the pre-reactive complex of CH₃CH(CH₃)OH and Ni(acac)2 on the gas-phase protolysis path eliminating acacH to give Ni(CH₃CH(CH₃)O)(acac) (triplet; Hacac: acetylacetone (enol), acac: acetylacetonate) was studied in ωB97X-V, where its r_Ni–O (bond cleaved in the reaction) equals 1.98 Å, its Mayer bond order of the Ni–O bond broken in the reaction equals 0.87, its r_H–O (bond cleaved in the reaction) equals 0.97 Å, its Mayer bond order of the H–O bond broken in the reaction equals 0.93, its separation of the nickel and oxygen atoms between which the reaction forms a bond equals 2.14 Å and its MBO of the Ni–O bond that forms in the reaction equals 0.29.